Computed values

Compound  Space group  Functional  Excess of the minimum direct energy gap over E$_g$ (DFT, TASK functional) [eV]
Li$_2$In$_4$AlAs$_3$Se$_4$  Cmc2$_1$  TASK  0.00
ZrCoAs  F-43m  TASK  0.82
YSb$_3$Se$_6$  P2$_1$/m  TASK  0.00
CdIn$_4$Al$_2$As$_4$Se$_4$  I$\bar{4}$m2  TASK  0.00
indium sesquiselenide  Cmc2$_1$  TASK  0.40
MgCdP4  Pc  TASK  0.26
BaZnO2  P3121  TASK  0.02
WN2  P-6m2  TASK  0.31
NaLi$_2$In$_3$Se$_3$S$_3$  I2$_1$2$_1$2$_1$  TASK  0.00
BaLaAgO$_2$  Cmcm  TASK  0.39
LaGaN$_2$  Pna2$_1$  TASK  0.11
LiZnBS$_3$  Cc  TASK  0.03
CuGaSi$_2$As$_4$  I$\bar{4}$  TASK  0.29
MgGe$_2$B$_{12}$  C2/m  TASK  0.18
ZrSe$_2$S  P2$_1$/m  TASK  0.13
GaBP$_2$  I$\bar{4}$2d  TASK  0.13
rhombohedral barium metatitanate  R3m  TASK  0.38
Y$_2$TiS$_5$  Pbam  TASK  0.00
barium metaniobate  Amm2  TASK  0.37
GaSiAsSe  R3m  TASK  0.96
BaAu$_2$O$_2$  I4$_1$/amd  TASK  0.00
ordered Mg$_{0.5}$Zn$_{0.5}$O  P6$_3$/mmc  TASK  0.00
Pt3As2Se9  P31m  TASK  0.00
gallium monophosphide  P4$_2$/mnm  TASK  0.19